{"compound": "hexagonal GdAl₂ intermetallic", "space_group": "P6₃/mmc, hexagonal", "method": "DFT-r2SCAN", "incompressibility [GPa]": 81, "experiment": "GdAl2 (Fd-3m): bulk modulus = 78 GPa"}
{"compound": "EuNbB4", "space_group": "P6/mmm", "method": "DFT-r2SCAN", "ΔH_f [eV atom⁻¹]": -0.6}
{"compound": "Mn2NbSn", "space_group": "Fm-3m", "system": "double counting: fixed, kelvin: 600", "method": "PBEsol+DMFT at 600 K with a fixed double counting", "proportion of states on the magnetic ions at the poorer edge of the DMFT band gap, defined as 0 if the gap is absent or set by a broad band [%]": 0.0}
{"compound": "Rb2HfF6", "space_group": "R-3", "method": "PBE0", "calculated VBM–CBM gap [eV]": 9.2}